{"formula": "AlTaS4", "sg": "I41md", "xc": "DFT-PBEsol", "ΔEf [eV/atom]": -0.88}
{"formula": "Pb3S2Se", "sg": "#164", "xc": "WC", "remark": "doubtful: it includes the strain energy of another functional's geometry", "ΔEf [eV/atom]": -0.53}
{"formula": "CaSnO3", "sg": "Amm2", "xc": "DFT (LDA)", "ΔEf [eV/atom]": -2.43}
{"formula": "Mg3Zn4O7", "sg": "#160", "case": "R3m configuration, 29% heteroatomic pairs", "xc": "LAK", "remark": "doubtful: it includes the strain energy of another functional's geometry", "ΔEf [eV/atom]": -2.27}
{"formula": "HfTaC2", "sg": "#115", "xc": "vdW-DF", "ΔEf [eV/atom]": -0.45}
{"formula": "ordered ReSe1.25S0.75", "sg": "#8", "xc": "rev-vdW-DF2", "ΔEf [eV/atom]": -0.29}
{"formula": "RuIr", "sg": "#187", "xc": "DFT-PBE", "ΔEf [eV/atom]": -0.02}
{"formula": "Ga7PSb6", "sg": "#160", "xc": "PET-OMat-S (machine-learned potential)", "ΔEf [eV/atom]": -0.15}
{"formula": "CdBe3S3Se", "sg": "#156", "xc": "DFT (LDA)", "remark": "doubtful: it includes the strain energy of another functional's geometry", "ΔEf [eV/atom]": -0.90}
{"formula": "Re3Mn3In2C2", "sg": "#115", "xc": "DFT-PBEsol", "remark": "not the ground state", "ΔEf [eV/atom]": 0.19}
{"formula": "Ge4S5Se2Te", "sg": "Cm", "xc": "PET-OMat-S (machine-learned potential)", "ΔEf [eV/atom]": -0.12}
{"formula": "cubic Ba2BiSbO6", "xc": "DFT-PBE", "ΔEf [eV/atom]": -2.03}